Task: estimate the rev-vdW-DF2 result for the reaction ScCl3(g) + 7 SiHCl3(g) → ScSi(s) + 6 SiCl4(g) + 7/2 H2(g) (remark: this method missed its lab check, putting depositions too far uphill).
Answer: ΔE_rxn (electronic) 0.38 eV, Gibbs free energy change at 200 °C for gaseous reactants and products each at 1 bar 0.30 eV, Gibbs free energy change at 300 °C for gaseous reactants and products each at 1 bar 0.30 eV and Gibbs free energy change at 400 °C for gaseous reactants and products each at 1 bar 0.30 eV

Task: estimate the optB88-vdW//rev-vdW-DF2 result for the reaction Pt(MeCp)(CH3)3(g) + 26 H2O2(g) → Pt(s) + 9 CO2(g) + 34 H2O(g) (remark: this method missed its lab check, putting depositions too far uphill).
Answer: ΔE_rxn (electronic) -81.18 eV, Gibbs free energy change at 200 °C for gaseous reactants and products each at 1 bar -91.75 eV, Gibbs free energy change at 300 °C for gaseous reactants and products each at 1 bar -93.85 eV and Gibbs free energy change at 400 °C for gaseous reactants and products each at 1 bar -95.89 eV

Q: What does optB88-vdW//rev-vdW-DF2 give for W(C6H6)2(g) + 18 CH3CH(CH3)OH(g) → W(s) + 18 CH3C(CH3)O(g) + 12 CH4(g) (remark: this method missed its lab check, putting depositions too far uphill)?
A: The ΔE_rxn (electronic) is -2.72 eV, the Gibbs free energy change at 200 °C for gaseous reactants and products each at 1 bar is -13.72 eV, the Gibbs free energy change at 300 °C for gaseous reactants and products each at 1 bar is -15.66 eV and the Gibbs free energy change at 400 °C for gaseous reactants and products each at 1 bar is -17.59 eV.

Task: estimate the rev-vdW-DF2 result for the reaction Ni(iPr-dad)2(g) + 3/4 [AlH(CH3)2]2(g) → NiAl(s) + 1/2 Al(CH3)3(g) + 4 CH3CH(CH3)NCH2(g) + 1/2 CH3CCH(g) (iPr-dad: 1,4-diisopropyl-1,4-diazabutadiene) (remark: this method missed its lab check, putting depositions too far uphill).
Answer: ΔE_rxn (electronic) 1.52 eV, Gibbs free energy change at 200 °C for gaseous reactants and products each at 1 bar -1.39 eV, Gibbs free energy change at 300 °C for gaseous reactants and products each at 1 bar -1.98 eV and Gibbs free energy change at 400 °C for gaseous reactants and products each at 1 bar -2.55 eV

Task: estimate the optB88-vdW//rev-vdW-DF2 result for the reaction Ni(dmap)2(g) + 2 Al(C2H5)3(g) → Ni(s) + 2 Al(C2H5)2(dmap)(g) + 2 C2H4(g) + H2(g) (dmap: 1-dimethylamino-2-propoxide) (remark: this method missed its lab check, putting depositions too far uphill).
Answer: ΔE_rxn (electronic) -2.40 eV, Gibbs free energy change at 200 °C for gaseous reactants and products each at 1 bar -3.72 eV, Gibbs free energy change at 300 °C for gaseous reactants and products each at 1 bar -3.95 eV and Gibbs free energy change at 400 °C for gaseous reactants and products each at 1 bar -4.18 eV

Task: estimate the optB88-vdW//rev-vdW-DF2 result for the reaction Ir(cod)Cp(g) + 67/2 N2O(g) → Ir(s) + 12 CO2(g) + CO(g) + 67/2 N2(g) + 17/2 H2O(g) (cod: 1,5-cyclooctadiene) (remark: this method missed its lab check, putting depositions too far uphill).
Answer: ΔE_rxn (electronic) -81.27 eV, Gibbs free energy change at 200 °C for gaseous reactants and products each at 1 bar -97.85 eV, Gibbs free energy change at 300 °C for gaseous reactants and products each at 1 bar -100.98 eV and Gibbs free energy change at 400 °C for gaseous reactants and products each at 1 bar -104.17 eV

Q: What does RPBE//rev-vdW-DF2 give for the reaction MoOF4(g) + 5/3 CH3CH(CH3)OH(g) → Mo(s) + 3/2 CH3C(CH3)O(g) + 1/2 CO2(g) + 1/6 H2O(g) + 4 HF(g) (remark: this method missed its lab check, putting depositions too far uphill)?
A: The ΔE_rxn (electronic) is 2.72 eV, the Gibbs free energy change at 200 °C for gaseous reactants and products each at 1 bar is 0.10 eV, the Gibbs free energy change at 300 °C for gaseous reactants and products each at 1 bar is -0.40 eV and the Gibbs free energy change at 400 °C for gaseous reactants and products each at 1 bar is -0.91 eV.